Computed values

The recoil ejection of F from the surface of initially bare Al(111), then modified (added F: 3.6 per nm²) (kick along the outward normal to the F atom, which has 1 F-Al bond to the surface and is outermost, 0.83 nm² cell at 0 K) was studied in DFT (r2SCAN), where its length of its F-Al bond to the surface (before the kick) equals 1.65 Å, its Bader charge of the kicked F (before the kick) equals -0.85 e and its mean Bader charge of the Al bonded to it (before the kick) equals 1.48 e.